In2Pd6B (Fm-3m) by PET-MAD-S 1.6 (machine-learned potential) => formation energy -0.6 eV/atom